First-principles data

| Crystal | Space group | Functional | V/N [Å³/atom] |
|---|---|---|---|
| CsK2As | Fm-3m | r2SCAN+rVV10 | 34 |